DFT results

Task: estimate the GGA-PBEsol result for ordered CdS0.75Se0.25 in R3m.
Answer: volume 25.5 Å³ per atom